DFT results

Calculations on a neutral O vacancy (V(O)) in a sheet of CaPb2O2Cl2 (supercell of 35 atoms) with PBEsol yield an electron affinity of 3.17 eV. With WC, we obtain for a sheet of AlB2N3 an electron affinity of 1.55 eV. Calculations on a copper(II) niobate(100) slab (P-1, #2) (film thickness 14.6 Å) with r2SCAN+D3(BJ) (remark: not the ground state) yield an electron affinity of 5.24 eV. Calculations on a laurionite-type HPbOI(010) slab (film thickness 6.3 Å) with r2SCAN yield an electron affinity of 2.39 eV.